| Formula | Space group | Case | Functional | Computed electronic band gap from the dielectric-dependent range-separated hybrid DD-RSH-CAM [eV] |
|---|---|---|---|---|
| Sr2BeSi2O7 | P-421m, tetragonal | against: Si | DD-RSH-CAM | 9.10 |